Computed values

Within PET-OMat-S (machine-learned potential), Ir₂RhNi (I4̄m2) is found to have a bulk elastic modulus of 286 GPa.